First-principles data

With DFT (PBEsol), we obtain for SnSi4Ge2C (space group #6) (+2% biaxial strain parallel to (001)) a volume per atom of 19.8 Å3/atom.